Relaxed structures from a DFT study of N on O's site near the interface of Al2O3 on GaN(0001)

They can include metastable forms and reference structures, such as a clean host or a free molecule. Learned potentials proposed many of the starting structures, and made any amorphous part.

A periodic cell (Al104Ga150H8N151O157, net moment 1 μB), relaxed in HSE06:
570
Lattice="11.037 11.47 0 -11.92 11.47 0 -0.3313 -0.3754 23.6772" pbc="T T T"
N -3.622 5.504 0.047
N 0.794 10.09 0.036
N -4.057 16.964 0.048
N 0.35 21.556 0.043
N 2.53 4.001 0.1
N -0.529 4.796 0.101
N -3.179 13.924 0.114
N 8.298 13.926 0.119
N 2.083 15.474 0.08
N -0.965 16.252 0.127
N 0.335 1.688 0.2
N 4.75 6.264 0.173
N 6.963 8.549 0.156
N -4.518 8.559 0.154
N -7.576 9.365 0.193
N 3.906 9.365 0.19
N -5.383 11.643 0.241
N 6.099 11.642 0.237
N -0.105 13.158 0.196
N 4.304 17.738 0.171
N 1.685 7.064 0.257
N -1.436 7.841 0.294
N -2.324 10.892 0.281
N 9.153 10.879 0.296
N 1.24 18.532 0.26
N -1.875 19.296 0.295
Ga -8.937 10.626 0.748
Ga 2.545 10.627 0.739
Ga -6.763 12.955 0.68
Ga 4.72 12.954 0.672
Ga -9.764 13.662 0.711
Ga 1.719 13.663 0.701
Ga -4.566 15.206 0.676
Ga 6.915 15.212 0.67
Ga -1.003 3.022 0.757
Ga 1.215 5.244 0.791
Ga -1.9 6.006 0.791
Ga -4.925 6.753 0.771
Ga 3.482 7.572 0.818
Ga 0.342 8.358 0.831
Ga -5.812 9.829 0.83
Ga 5.67 9.827 0.826
Ga -0.512 11.337 0.796
Ga -1.445 14.477 0.772
Ga -7.607 15.94 0.759
Ga 3.869 15.941 0.75
Ga 0.783 16.712 0.802
Ga -2.343 17.47 0.805
Ga -5.365 18.217 0.774
Ga 3.038 19.043 0.821
Ga -0.102 19.827 0.837
Ga -0.957 22.809 0.8
Ga -2.795 9.086 0.883
Ga 8.684 9.076 0.89
Ga -3.621 12.201 0.853
Ga 7.861 12.202 0.853
N 2.112 2.204 2.683
N -0.976 2.98 2.717
N 4.307 4.494 2.723
N 1.226 5.267 2.741
N -1.866 6.021 2.748
N -4.951 6.793 2.733
N 6.53 6.79 2.737
N -8.94 10.626 2.715
N 2.54 10.627 2.706
N -0.526 11.378 2.74
N 10.954 11.379 2.744
N -6.737 12.916 2.674
N 4.743 12.916 2.664
N 1.671 13.676 2.673
N -1.419 14.446 2.724
N -4.525 15.201 2.681
N 6.953 15.204 2.675
N 3.864 15.965 2.714
N 0.785 16.737 2.745
N 3.437 7.566 2.757
N 0.354 8.336 2.768
N -2.758 9.097 2.808
N 8.723 9.092 2.813
N -5.833 9.86 2.768
N 5.649 9.858 2.764
N -3.634 12.166 2.781
N 7.848 12.166 2.781
N -2.308 17.487 2.757
N 2.994 19.038 2.759
N -0.089 19.805 2.773
Ga -8.49 12.41 3.349
Ga 2.991 12.41 3.339
Ga -6.281 14.69 3.337
Ga 5.199 14.69 3.328
Ga 0.35 1.704 3.358
Ga 2.546 3.982 3.359
Ga -0.538 4.755 3.382
Ga -3.638 5.504 3.353
Ga 4.762 6.278 3.36
Ga 1.671 7.047 3.389
Ga -1.421 7.807 3.383
Ga -4.524 8.573 3.404
Ga 6.956 8.571 3.405
Ga -7.612 9.361 3.375
Ga 3.869 9.361 3.368
Ga 0.796 10.116 3.398
Ga -2.3 10.888 3.396
Ga 9.179 10.887 3.397
Ga -5.414 11.66 3.37
Ga 6.067 11.66 3.365
Ga -0.087 13.171 3.356
Ga -3.194 13.958 3.372
Ga 8.286 13.961 3.364
Ga 2.107 15.45 3.359
Ga -0.978 16.223 3.387
Ga -4.08 16.972 3.361
Ga 4.32 17.747 3.357
Ga 1.23 18.518 3.394
Ga -1.862 19.275 3.392
Ga 0.352 21.587 3.405
N 0.347 1.699 5.32
N 2.539 3.989 5.324
N -0.536 4.754 5.339
N -3.631 5.522 5.307
N 4.759 6.295 5.316
N 1.664 7.046 5.34
N -1.417 7.813 5.336
N -4.515 8.593 5.348
N 6.967 8.593 5.349
N -7.614 9.361 5.329
N 3.866 9.361 5.321
N 0.784 10.111 5.343
N -2.296 10.887 5.345
N 9.186 10.886 5.347
N -5.405 11.657 5.323
N 6.077 11.657 5.315
N -8.497 12.411 5.313
N 2.983 12.412 5.3
N -0.094 13.168 5.315
N -3.181 13.944 5.33
N 8.299 13.945 5.324
N -6.278 14.698 5.303
N 5.2 14.699 5.291
N 2.098 15.458 5.319
N -0.977 16.223 5.342
N -4.071 16.991 5.316
N 4.316 17.764 5.312
N 1.222 18.517 5.344
N -1.857 19.282 5.344
N 0.343 21.581 5.351
Ga 4.313 4.506 5.928
Ga -4.949 6.798 5.946
Ga 6.531 6.801 5.949
Ga 3.43 7.574 5.949
Ga 4.745 12.923 5.944
Ga 6.964 15.213 5.944
Ga 3.873 15.973 5.924
Ga -0.088 -0.078 5.993
Ga 2.102 2.208 5.975
Ga -0.972 2.969 5.975
Ga 1.223 5.266 5.985
Ga -1.87 6.029 5.957
Ga -8.047 7.57 5.952
Ga 0.344 8.326 5.981
Ga -2.734 9.096 5.967
Ga 8.746 9.097 5.973
Ga -5.846 9.874 5.959
Ga 5.634 9.876 5.954
Ga -8.935 10.633 5.979
Ga 2.545 10.635 5.968
Ga -0.53 11.392 5.986
Ga -3.634 12.156 5.961
Ga 7.847 12.157 5.957
Ga -6.735 12.922 5.953
Ga 1.663 13.676 5.97
Ga -1.41 14.437 5.975
Ga -4.514 15.213 5.952
Ga 0.784 16.734 5.986
Ga -2.308 17.498 5.964
Ga -0.097 19.795 5.988
N 2.095 2.211 7.943
N -0.961 2.961 7.939
N -4.067 3.746 7.894
N 4.312 4.52 7.878
N -1.874 6.028 7.907
N -4.94 6.819 7.89
N 6.542 6.824 7.895
N -8.054 7.58 7.903
N 3.425 7.583 7.901
N 0.346 8.32 7.937
N -2.718 9.1 7.917
N 8.767 9.099 7.924
N -5.851 9.888 7.91
N 5.632 9.89 7.901
N -8.947 10.637 7.934
N 2.533 10.639 7.917
N -0.519 11.385 7.942
N -3.634 12.147 7.918
N 7.852 12.147 7.912
N -6.748 12.928 7.908
N 4.733 12.928 7.892
N 1.655 13.678 7.932
N -1.401 14.43 7.937
N -4.507 15.219 7.906
N 3.871 15.987 7.869
N -2.311 17.499 7.916
N -0.093 19.791 7.944
N -0.073 -0.085 7.953
N 1.217 5.268 7.961
N 0.775 16.737 7.959
Ga -2.746 2.462 8.532
Ga 2.569 3.991 8.545
Ga -3.637 5.533 8.549
Ga -6.711 6.304 8.487
Ga 4.77 6.315 8.485
Ga -4.502 8.62 8.507
Ga 6.978 8.63 8.511
Ga -7.617 9.366 8.543
Ga 3.864 9.375 8.533
Ga -3.18 13.93 8.532
Ga -6.285 14.715 8.5
Ga 5.193 14.711 8.501
Ga 2.13 15.455 8.54
Ga 0.344 1.681 8.626
Ga -0.578 4.76 8.574
Ga 1.676 7.064 8.572
Ga -1.418 7.795 8.572
Ga -10.692 10.091 8.616
Ga 0.79 10.095 8.599
Ga -2.286 10.887 8.568
Ga 9.194 10.89 8.576
Ga -5.412 11.675 8.556
Ga 6.069 11.681 8.551
Ga -8.505 12.411 8.582
Ga 2.983 12.411 8.578
Ga -0.091 13.148 8.622
Ga -1.014 16.226 8.576
Ga -4.075 17.011 8.552
Ga 1.235 18.532 8.575
Ga -1.853 19.266 8.583
N -6.697 6.325 10.409
N 4.787 6.338 10.409
N -4.493 8.673 10.438
N 6.993 8.688 10.441
N -6.286 14.735 10.438
N 5.191 14.732 10.428
N -2.742 2.466 10.467
N 2.605 3.992 10.519
N -0.608 4.762 10.546
N -3.667 5.538 10.507
N -1.418 7.766 10.521
N -7.629 9.379 10.487
N 3.854 9.392 10.473
N -2.266 10.899 10.515
N 9.224 10.901 10.525
N -5.446 11.724 10.52
N 6.047 11.73 10.498
N 2.959 12.41 10.534
N -3.176 13.934 10.47
N 2.158 15.457 10.501
N -4.104 17.018 10.515
N -1.847 19.233 10.538
N 0.341 1.656 10.634
N 1.697 7.04 10.562
N -10.676 10.031 10.585
N 0.802 10.04 10.561
N -8.533 12.417 10.556
N -0.094 13.119 10.62
N -1.044 16.224 10.552
N 1.256 18.508 10.561
Ga 1.214 5.229 11.01
Ga -4.513 15.205 11.029
Ga 0.783 16.695 11.003
Ga -1.019 2.952 11.137
Ga -4.088 3.728 11.051
Ga 4.387 4.583 11.064
Ga -4.964 6.872 11.062
Ga 6.52 6.894 11.067
Ga -7.987 7.584 11.093
Ga 3.491 7.607 11.08
Ga -2.71 9.12 11.078
Ga 8.778 9.124 11.088
Ga -5.848 9.913 11.066
Ga 5.631 9.939 11.065
Ga -6.783 13.006 11.126
Ga -1.44 14.41 11.138
Ga 3.937 16.031 11.07
Ga 2.096 2.241 11.197
Ga 0.329 8.263 11.219
Ga -8.939 10.617 11.207
Ga 2.539 10.628 11.198
Ga -3.636 12.152 11.163
Ga 7.839 12.156 11.166
Ga 4.708 13.001 11.168
Ga 1.684 13.696 11.2
Ga -1.956 6.039 11.272
Ga -11.988 11.285 11.301
Ga -0.512 11.286 11.283
Ga -2.383 17.503 11.271
Ga -0.101 19.714 11.255
H -3.615 12.121 12.703
H 7.88 12.116 12.705
O 1.068 4.998 12.839
O -4.889 7.387 12.823
O 6.625 7.431 12.821
O 0.657 16.516 12.836
O -7.599 7.482 12.895
O 3.921 7.545 12.871
O -2.424 8.997 12.907
O -6.139 9.943 12.884
O 5.335 10.023 12.882
O 4.365 13.41 12.944
O -7.181 13.541 12.943
O 6.886 14.848 12.875
O -4.578 14.851 12.859
O 4.323 16.236 12.915
O -7.084 16.291 12.908
O -2.804 20.456 12.915
O 1.408 13.944 13.041
O 1.891 2.452 13.115
O -1.08 2.996 13.061
O -2.476 6.159 13.114
O 0.196 7.915 13.11
O -0.255 10.742 13.081
O 2.555 10.847 13.081
O -8.884 10.879 13.092
O -1.515 14.482 13.076
O -2.875 17.62 13.132
O -0.657 22.222 13.104
O -0.194 19.348 13.176
Al -3.333 7.692 13.657
Al 5.178 14.776 13.749
Al -6.22 14.885 13.746
Al -3.742 19.175 13.663
Al 0.513 3.547 13.791
Al -6.163 8.324 13.815
Al 5.329 8.416 13.806
Al 0.08 15.07 13.789
Al -2.743 2.908 13.892
Al 4.084 6.11 13.896
Al 0.77 6.422 13.865
Al -3.174 14.375 13.889
Al 3.581 17.513 13.929
Al 0.398 17.857 13.946
Al -0.925 9.234 14.043
Al -7.296 10.776 13.963
Al 4.155 10.903 13.951
Al -8.58 13.656 14.112
Al -1.318 20.709 14.065
Al -10.342 11.207 14.334
Al 1.133 11.157 14.288
Al 2.414 13.877 14.527
O -3.254 12.796 14.732
O -0.389 5.464 14.774
N 2.421 6.234 14.75
O 7.001 8.652 14.848
O 8.23 12.804 14.751
O -0.729 16.711 14.827
O 1.983 17.666 14.773
Al -2.165 5.769 14.924
O -4.516 8.601 14.86
O -6.401 11.947 14.94
Al -2.582 17.217 14.915
O 5.147 6.904 15.016
O -7.214 9.36 15
O 4.235 9.418 14.975
O 5.105 11.934 15.015
O -7.764 15.021 14.978
O 3.691 15.069 15.003
O -6.384 6.831 15.056
O -1.906 7.676 15.097
O -2.273 19.096 15.106
O 0.423 0.861 15.178
O -2.467 4.019 15.188
O 0.719 9.658 15.224
O -2.02 10.259 15.209
O 9.474 10.254 15.213
O -8.846 12.234 15.175
O 2.618 12.217 15.203
O -0.013 12.272 15.163
O -5.228 14.442 15.207
O 6.236 14.441 15.227
O -2.934 15.496 15.18
O 0.29 21.155 15.251
Al -1.761 11.979 15.354
Al 9.71 11.981 15.383
O 0.924 14.623 15.357
O 0.837 3.42 15.528
Al -4.888 12.61 15.552
Al 6.596 12.638 15.596
O -3.96 5.917 15.655
O -4.39 17.408 15.668
Al -3.475 9.591 15.935
Al 7.993 9.653 15.946
Al -4.967 7.298 16.134
Al 6.524 7.343 16.118
Al -3.987 4.205 16.308
Al -4.441 15.687 16.302
Al -0.136 4.809 16.469
O -4.225 11.053 16.512
Al -7.421 12.301 16.491
Al 4.07 12.292 16.502
Al 1.969 17.946 16.525
Al 2.331 6.392 16.609
O 7.286 11.105 16.56
Al 0.19 13.448 16.631
Al -0.61 16.523 16.63
Al 0.542 1.988 16.683
Al -7.411 9.126 16.693
Al 4.022 9.106 16.656
Al -7.572 15.388 16.719
Al 3.914 15.423 16.736
O 2.507 8.159 16.848
O -1.587 12.915 16.824
O -1.176 1.343 16.908
O -8.91 8.207 16.853
Al 0.978 9.169 16.886
O 0.3 17.941 16.917
Al 0.537 20.594 16.9
O -1.751 5.765 16.954
Al -1.846 7.543 17.036
O -2.195 17.289 16.961
Al -2.296 19.072 17.026
O 0.733 6.158 17.114
O -3.499 8.244 17.098
O 7.976 8.278 17.08
O -5.76 12.869 17.154
O 5.707 12.886 17.208
O 5.307 8.028 17.34
O -8.093 13.803 17.292
O 3.379 13.825 17.284
O -6.153 8.023 17.359
O -0.684 8.849 17.418
O -7.506 10.743 17.444
O 3.956 10.72 17.443
O -5.988 15.946 17.363
O 5.486 15.982 17.375
O 2.795 16.676 17.422
O -1.147 20.363 17.439
O 3.279 5.163 17.452
O -0.453 15.017 17.508
O -0.217 3.466 17.681
O -2.994 3.769 17.799
O -3.402 15.278 17.775
Al -4.763 11.797 18.035
Al -2.353 13.914 18.02
Al -1.866 2.453 18.084
Al 6.725 11.838 18.085
O -10.419 12.855 18.118
O 1.057 12.864 18.117
O -9.924 9.857 18.485
O 1.561 9.871 18.473
Al -2.397 5.315 18.685
O -3.421 12.626 18.722
Al -2.857 16.817 18.702
O 8.051 12.651 18.802
O -1.755 7.196 18.99
Al -8.652 13.78 18.963
Al 2.872 13.792 18.977
O -2.219 18.68 19
Al -6.407 7.668 19.079
Al 5.064 7.667 19.063
Al -1.201 9.279 19.099
Al -1.652 20.759 19.126
O -5.572 10.782 19.228
O 5.9 10.784 19.236
Al -10.403 11.447 19.22
Al 1.084 11.455 19.21
Al -6.037 16.097 19.189
Al 5.462 16.102 19.198
Al 4.082 10.643 19.34
O -0.636 11.006 19.288
O -1.079 22.466 19.337
O 2.102 3.656 19.365
Al 2.934 5.285 19.392
O -6.828 6.004 19.432
O 4.656 6.003 19.439
O -7.735 8.811 19.411
O 3.739 8.805 19.41
O -2.794 10.099 19.352
O 8.676 10.098 19.374
Al -7.394 10.651 19.358
Al -0.133 14.925 19.385
O 1.693 15.138 19.357
Al 2.492 16.781 19.381
Al 0.272 3.439 19.469
O 1.706 6.636 19.512
O -1.364 13.653 19.499
O -1.212 16.419 19.451
O 1.237 18.107 19.467
O -0.923 2.137 19.622
O -0.832 4.918 19.617
O -8.535 12.067 19.602
O 2.953 12.072 19.594
O -3.939 5.203 19.707
Al 1.94 8.44 19.653
Al 9.405 11.941 19.715
Al -2.065 11.952 19.669
O -7.135 14.747 19.676
O 4.367 14.745 19.676
O -4.388 16.66 19.703
Al 1.497 19.912 19.655
Al -0.177 6.642 19.802
Al -0.635 18.124 19.815
O 6.485 8.092 19.941
Al -4.366 9.684 19.868
Al 7.099 9.684 19.875
O -4.987 8.097 19.951
O 0.12 8.499 20.066
O -0.329 19.958 20.085
O -10.34 11.185 21.148
O 1.13 11.199 21.132
O 3.06 5.104 21.316
O -7.502 10.616 21.322
O 3.971 10.617 21.315
O -5.193 13.567 21.35
O 0.092 15.085 21.312
O 2.605 16.598 21.307
O 0.546 3.608 21.36
O -2.611 12.095 21.401
O 8.848 12.068 21.444
O 6.28 13.553 21.363
O -9.441 8.651 21.472
O 2.036 8.667 21.471
O -6.112 16.236 21.546
O 5.364 16.242 21.541
O -2.537 3.854 21.607
Al -3.877 5.13 21.647
O -0.66 6.361 21.579
O 7.229 9.742 21.645
O -4.236 9.758 21.636
O -8.511 13.742 21.569
O 2.963 13.751 21.55
Al -6.689 14.413 21.557
Al 4.797 14.414 21.564
O -2.958 15.321 21.588
O -1.143 17.777 21.557
O -3.452 6.923 21.732
O -6.653 7.642 21.747
O -1.446 9.271 21.74
Al -8.757 11.92 21.683
Al 2.723 11.922 21.67
Al -4.321 16.59 21.652
O -3.904 18.38 21.728
O 4.822 7.639 21.751
Al 0.473 9.595 21.759
O -1.896 20.718 21.751
Al 0.031 21.06 21.769
Al 2.242 3.627 21.89
Al -0.881 4.546 21.86
Al -4.845 8.068 21.893
Al 6.624 8.056 21.892
Al -3.58 13.6 21.903
Al 7.899 13.597 21.904
Al 1.793 15.107 21.865
Al -1.314 15.981 21.919
Al 4.48 5.889 21.985
Al -7.818 9.002 22.015
Al 3.66 9.005 22.011
Al 4.037 17.363 21.984
Al -1.842 7.534 22.143
Al -2.714 10.477 22.14
Al -2.295 18.983 22.146
Al 8.752 10.453 22.157
H -0.013 1.296 22.858
H 1.339 6.717 22.917
H -5.679 11.237 22.9
H 5.806 11.238 22.896
H -0.457 12.763 22.855
H 0.906 18.185 22.919
N -8.829 11.978 23.662
N 2.652 11.981 23.65
N -6.661 14.334 23.664
N 4.815 14.338 23.658
